Computed values

Task: estimate the DFT-r2SCAN result for PdIn on O-terminated diamond(001).
Answer: interface energy E_int -1.77 J/m^2

Task: estimate the DFT-r2SCAN result for Rh on ZnSe(001).
Answer: interface energy E_int 1.32 J/m^2

Task: estimate the DFT-r2SCAN result for TaB2 on InAlAs2(110).
Answer: interface energy E_int 1.48 J/m^2

Q: What does DFT-r2SCAN give for Nb3Ir on AlSb(001)?
A: The interface energy E_int is 1.06 J/m^2.